Simulation summary

| formula | space group | case | method | remark | result |
|---|---|---|---|---|---|
| initially unpassivated RuAl(110) with sulfur adsorbed to an areal density of 8.0 atoms/nm² | - | surface area of 1.00 nm² per cell | r2SCAN+rVV10 | r2SCAN+rVV10's magnetism here may be an artefact | mean Bader charge (added S bonded to 1 Al and 2 Ru) -0.72 e; mean S-Ru bond length (added S bonded to 1 Al and 2 Ru) 2.316 Å; mean S-Al bond length (added S bonded to 1 Al and 2 Ru) 2.347 Å |
| TS for inward diffusion of O at W(110) | - | 1.8 O atoms/nm², between its most stable site on the surface and that 2.15 to 4.3 Å deep | rev-vdW-DF2 | - | vertical position of O above the clean surface's outermost atoms -2.32 angstrom; shortest O–W distance 1.95 angstrom; AIM atomic charge q_O -1.25 e |
| amorphous phase of In-Ga-Zn-O with 5:1:6 cation stoichiometry | - | Zn atom (neighbours O at 1.90, 1.96, 2.00 and 2.22 Å; nearest metal Zn at 3.02 Å; 2.61 Å from the defect) at interstitial H (charge 0; as H on metal; nearest metals Ga at 1.8 Å, Zn at 2.6 Å, Zn at 2.7 Å, Ga at 2.7 Å and In at 3.1 Å) | HSE06 on r2SCAN geometries | a learned potential made the glass; the isotropic part lacks core polarization; this form is never the stable one in HSE06 | ⁶⁷Zn isotropic hf coupling -11.4 MHz; smallest-magnitude ⁶⁷Zn A-tensor principal component -11.1 MHz; intermediate-magnitude principal value of the ⁶⁷Zn hyperfine tensor -11.4 MHz; ⁶⁷Zn hyperfine tensor eigenvalue of greatest magnitude -11.7 MHz |
| Si(100)-(2×1), with one NH2 and one H on each dimer, and every NH2 on the same side of the row | - | surface N atom (bonded to 3 H and Si; donating an H bond to Br, donating an H bond to N; level with the adsorbate-free surface's top heavy atom) beside reacted HBr (split into Br (with no bond to the surface) and H (on N)), coverage 0.85 per nm² | r2SCAN on r2SCAN+rVV10 geometries | other products may be lower | Bader charge on N in the ground state -1.52 e; Q$_{Bader}$ of N (final state, incl. core-hole charge) -1.45 e |
| gas-phase elimination of the NH$_2$⁻ anion from GeH(NH$_2$)⁻ to leave GeH | - | - | ωB97M-V//ωB97X-D3(BJ) | not checked against measurements | dissociation energy at 0 K 3.17 eV |
| SiH$_3$SiH$_2$SiH$_2$(ads) on CoSi$_2$(111) with Si termination | - | - | RPBE//rev-vdW-DF2 | the same calculation in rev-vdW-DF2 missed its lab check; a pose with a barely broken bond is lower; some starts fell apart, so it may be short-lived | formation energy relative to SiH$_4$(g) and H$_2$(g) -0.09 eV |
| amorphous In-Ga-Zn oxide (In:Ga:Zn = 2:1:1) | - | O atom (bonded to 3 In and 1 Zn; 3.78 Å from the defect) at interstitial H (charge +1; as a hydroxyl; nearest metals Ga at 2.4 Å, In at 2.5 Å, Zn at 2.6 Å, In at 2.6 Å and Zn at 3.0 Å) | r2SCAN | such values missed their lab check; a learned potential made the glass | ¹⁷O C_Q 2.27 MHz; asymmetry η$_Q$ of the quadrupole coupling tensor 0.77 |
| GaN(0001) with an overlayer of Al$_2$O$_3$ | - | mean line of the regular Ga atoms inside the GaN in a stack | PBEsol ΔSCF on HSE06 geometries | one small model of the interface; the glass has partly ordered | Ga 2p binding energy relative to gas-phase GaCl$_3$ (solid referenced to the GaN valence band maximum, gas to the vacuum level) -10.21 eV |
| hexagonal cobalt (Co) | P6$_3$/mmc | O hopping between interstitial positions, ferromagnetic, in the fastest direction, nearly isotropic, under 1 bar each of H2O and H2, as if the solution stayed dilute and no compound formed | PBEsol + harmonic transition-state theory on rescaled RPBE geometries and vibrations | the same calculation in RPBE missed its lab check on diffusivities | log10 permeability in atoms/(m·s) at 100 °C -24.9; log10 permeability in atoms/(m·s) at 400 °C -4.6; log10 permeability in atoms/(m·s) at 800 °C 4.9 |
| Cl_O substitution in the TaN(001)/amorphous Al$_2$O$_3$/TaN(001) sandwich containing 4.8 extra O per nm² | - | 2.0 Å from the outermost atomic plane of the electrode at interface 1, coordinated by 2 Al and 1 Ta, 8.0×10¹³ cm⁻² | LAK | one site in one model; only its sign was checked against measurements | Δφ$_{bn}$ (positive if EWF rises) -0.16 eV |
| pair of neutral Lu and Bi atoms in vacuum | - | lowest state found, impact parameter b = 0, vs. E$_{cm}$ | scalar-relativistic r2SCAN | not checked against measurements; lacks spin-orbit coupling, which matters here | internuclear separation at closest approach for E = 1 eV 2.146 angstrom; internuclear separation at closest approach for E = 3 eV 2.045 angstrom; internuclear separation at closest approach for E = 10 eV 1.843 angstrom; internuclear separation at closest approach for E = 30 eV 1.591 angstrom; internuclear separation at closest approach for E = 100 eV 1.291 angstrom |
| amorphous In-Ga-Zn oxide (In:Ga:Zn = 1:3:6) | - | H atom (neighbours Ga at 1.58 Å (which has 3 O), Zn at 2.02 Å (3 O), Zn at 2.12 Å (4 O); nearest O at 2.38 and 2.72 Å) at an O vacancy holding one H (charge 0; as H on metal; the missing O was bonded to 1 Ga and 3 Zn; nearest metals Ga at 1.8 Å, Zn at 2.0 Å, Zn at 2.0 Å, Zn at 2.6 Å and In at 3.3 Å) | HSE06 on r2SCAN geometries | a learned potential made the glass; this form is never the stable one in HSE06 | atomic s spin population ρ$_s$ in the PAW sphere 0.001 electrons |
| Mo((CH3)3CN)2(N(CH3)2)2 adsorbed on Mo(110) | - | - | RPBE//rev-vdW-DF2 | the same calculation in rev-vdW-DF2 missed its lab check | adsorption energy E$_{ads}$ (negative = bound) -0.43 eV; energy of formation from Mo(s), CH$_4$(g), NH$_3$(g) and H$_2$(g) 12.55 eV |
| non-crystalline Hf$_{0.5}$Zr$_{0.5}$O$_2$ layer over a non-crystalline SiO$_2$ underlayer | - | O atom (bonded to 1 Si at 1.67 Å and 2 Zr at 2.18 Å; 0.6 Å into the amorphous Hf0.5Zr0.5O2 from the interface) in a stack | PBEsol ΔSCF on HSE06 geometries | atoms' shifts narrowly missed their lab check; one small model of the interface | core-level shift (CLS) of O 1s from its mean binding energy at interior sites of the amorphous Hf$_{0.5}$Zr$_{0.5}$O$_2$ 1.24 eV; O 1s binding-energy shift in the initial-state approximation, referenced to the mean line inside the amorphous Hf$_{0.5}$Zr$_{0.5}$O$_2$ layer 0.62 eV; O 1s binding-energy shift due to final-state effects (reference: average line inside the amorphous Hf$_{0.5}$Zr$_{0.5}$O$_2$ film) 0.62 eV |
| β-Si$_3$N$_4$(0001) (NH$_2$: 6.0 nm⁻², NH: 6.0 nm⁻²) | - | band of the Mo-C stretch of C bonded to Mo and O (the higher in wavenumber of 2 such; one mode per cell) at the reacting site after the step Mo(CO)6 → Mo(CO)5* + CO, in-plane cell area of 1.5 nm² | r2SCAN+rVV10 | not checked against measurements; the product may have lower forms | I$_{IR}$ per cell (E ⊥ surface) 0.3 km/mol |
| gaseous S(O)H2 | - | name: dihydridooxosulfur | binary-encounter-Bethe (BEB) theory on Hartree-Fock orbitals with an ωB97M-V threshold | not checked against measurements | electron-impact total ionization cross section (TICS) at 100 eV 5.28 Å²; electron-impact total ionization cross section (TICS) at 200 eV 4.31 Å²; electron-impact total ionization cross section (TICS) at 500 eV 2.58 Å²; electron-impact total ionization cross section (TICS) at 1000 eV 1.57 Å² |
| dried amorphous SiO2, with strained, exposed Si and 1.4 free OH per nm² | - | reaction MoCl5 → MoCl4* + Cl* at a full inhibitor layer of butanethiol (bound by BuSH → C4H9S* + H*; 0.7 per nm²), 1.45 nm² cell, gas at 10 Pa | transition-state theory on HSE06-D3(BJ)//r2SCAN+rVV10 | not checked against measurements; one patch of a glass that a learned potential made; the product can fall back, so it assumes a further step that takes 1 s; the slab has a lower form; with estimated vibrations | base-10 logarithm of the per-site net rate in s⁻¹ at 250 °C, assuming no competing reactions -2.3; base-10 logarithm of the per-site net rate in s⁻¹ at 400 °C, assuming no competing reactions -2.9; base-10 logarithm of the per-site net rate in s⁻¹ at 550 °C, assuming no competing reactions -4.7 |
| hydrogen adatom on the (111) face of iridium with a pre-existing adlayer of 3.1 2,4-pentanedionate ligands per nm² | - | 1.61 nm² cell, acac: acetylacetonate | r2SCAN+rVV10//rev-vdW-DF2 | the same calculation in rev-vdW-DF2 missed its lab check on clean surfaces; the layer rearranges into a lower form than its reference; the search may have missed a lower arrangement of the layer | E$_f$ [reference species: H$_2$(g)] -0.45 eV |
| gaseous V(OH)4 | - | - | ωB97M-V//PBE0-D3(BJ) | - | spin multiplicity of the ground state 2 |
| clean (111) facet of Cu | - | reaction HfCpCl3 → Hf(C5H5)Cl2* + Cl* (HfCpCl3 = trichloro(cyclopentadienyl)hafnium) at a full inhibitor layer of aniline (bound by aniline → C6H6N* + ½ H2; 5.4 per nm²), less one molecule per cell,, supercell area 1.48 nm², p$_{gas}$ = 10 Pa | transition-state theory on rev-vdW-DF2//r2SCAN+rVV10 | not checked against measurements; the product can fall back, so it assumes a further step that takes 1 s; with estimated vibrations | base-10 logarithm of the per-site net rate in s⁻¹ at 150 °C, assuming no competing reactions -22.1; base-10 logarithm of the per-site net rate in s⁻¹ at 250 °C, assuming no competing reactions -18.2; base-10 logarithm of the per-site net rate in s⁻¹ at 350 °C, assuming no competing reactions -16.6 |
| one additional O atom incorporated in an amorphous Ta$_4$N matrix | - | in one cell, at the highest saddle of the easiest endless path, with nearby atoms Ta 2.02, Ta 2.05, Ta 2.08, Ta 2.09 Å away, without zero-point energy | RPBE on rescaled r2SCAN geometries | not checked against measurements; for H in metallic glasses such barriers are mostly above the measured ones; a learned potential made the glass | per-atom permeation barrier with respect to gaseous triplet O$_2$ -2.01 eV |
| magnesium aluminate spinel | Fd$\bar{3}$m | Hf substituting for Mg | r2SCAN with HSE06 band edges | such peaks were too low in GaN | vertical emission energy for radiative hole capture by the +1 state 4.30 eV |
| C49-titanium disilicide | - | - | r2SCAN | not checked against measurements | electron-phonon coupling constant λ 0.210; transport electron-phonon coupling constant λ$_{tr}$ along a 0.200; λ$_{tr}$ along the b axis 0.208; transport EPC constant λ$_{tr}$ (c axis) 0.200; Allen-Dynes logarithmic average phonon frequency 31.9 meV |
| elementary step CHCHC* + * → CHCC* + H* on Al$_3$Ti(110) with Al termination | - | - | optB88-vdW//rev-vdW-DF2 | the same calculation in rev-vdW-DF2 missed its lab check; the surface itself rearranges; the saddle is mainly another motion than the bond's breaking | E$_a$ from the adsorbed reactant 1.21 eV |